{"compound": "orthorhombic InNi2Lu2", "space_group": "Cmmm", "system": "in the setting with a < b", "method": "DFT-r2SCAN", "remark": "not checked against measurements", "A_FS (sum of spin-up and spin-down) [Å⁻²]": 23.0, "⟨v_F⟩ [×10⁵ m/s]": 6.16, "DOS at E_F [states/(eV atom)]": 0.477}
{"compound": "tetragonal MoB", "space_group": "I41/amd", "method": "DFT-r2SCAN", "remark": "not checked against measurements", "A_FS (sum of spin-up and spin-down) [Å⁻²]": 29.4, "⟨v_F⟩ [×10⁵ m/s]": 6.57, "DOS at E_F [states/(eV atom)]": 0.306}
{"compound": "PtCoO2 delafossite", "method": "DFT-HSE06", "remark": "not checked against measurements", "A_FS (sum of spin-up and spin-down) [Å⁻²]": 13.4, "⟨v_F⟩ [×10⁵ m/s]": 14.1, "DOS at E_F [states/(eV atom)]": 0.0600}